Calculated properties

With SevenNet-0+D3(BJ) (machine-learned potential), we obtain for SnHf2GeO8 (C222) a volume of 13 Å3/atom.
Calculations on GaIn4As5 (Imm2) with PBEsol yield a volume of 27 Å3/atom.
With r2SCAN, we obtain for GaZn2La3 (P4/mmm) a volume of 27 Å3/atom.
Calculations on AlMoTi2N2 (Imm2) (at 8 GPa) with r2SCAN+SOC yield a volume of 12 Å3/atom.
With PBEsol, we obtain for WTiCN (Pmn21) a volume of 10 Å3/atom.
With MACE-MPA-0+D3(BJ) (machine-learned potential), we obtain for NaBGeO4 (I-4) a volume of 12 Å3/atom.
Calculations on CrFePt2 (I-4m2) with HSE06 yield a volume of 15 Å3/atom.
With optB86b-vdW, we obtain for PdPtGeSi (Pmn21) a volume of 16 Å3/atom.
With r2SCAN, we obtain for PdPtLa2P2 (P-6m2) a volume of 21 Å3/atom.
With rMS-RPBEl, we obtain for Sc3CSn (Pm-3m) a volume of 19 Å3/atom.
Calculations on Ca3HfZr2Bi6 (C2/m) with PET-OMAD-S (machine-learned potential) yield a volume of 29 Å3/atom.
Calculations on Rh2AgSi (P4/mmm) with optPBE-vdW yield a volume of 15 Å3/atom.